First-principles data

AuCu2Zn (space group Pmmm), (110) surface, 13.1 Å film / r2SCAN / surface energy σ: 1.1 J/m^2
Ni2Cu2Al3 (11-20) (space group R3m, #160), film thickness 6.7 Å / HSE06 (remark: doubtful: it includes the strain energy of another functional's geometry) / surface energy σ: 1.4 J/m^2